Simulation summary

AgCl6Cs2Y [Fm-3m] (+3% uniaxial strain parallel to [001]) was studied in PBEsol, where its volume equals 29.9 Å³ per atom.
Within LDA, CsCl-type AlPd is found to have a density of states within about 0.2 eV of the Fermi level of 0.310 states/eV per atom, a mean Fermi velocity of 9.983 10⁵ m/s, a shear modulus (Hill average) of 57.98 GPa, a Young's modulus (Hill average) of 157.3 GPa, an elastic constant C11 of 221.4 GPa and an elastic constant C12 of 164.1 GPa.
CuTa [P-6m2] was studied in LDA, where its elastic constant C13 equals 108.2 GPa, its elastic constant C33 equals 328.7 GPa, its elastic constant C44 equals 61.36 GPa, its Poisson's ratio (Hill average) equals 0.371, its longitudinal speed of sound in a polycrystal equals 4.314 km/s and its transverse speed of sound in a polycrystal equals 1.951 km/s.
RbGeI3 [Pm-3m] (on the lattice of CsGeI3) was studied in PBEsol+D3, where its calculated smallest direct gap equals 0.429 eV.